Computed values

[DFT (PBEsol)] Sn2ZnCuSb4 (I-4), at 4.5 GPa: lowest optical phonon frequency at Γ (imaginary shown as negative) = 35.34 cm^-1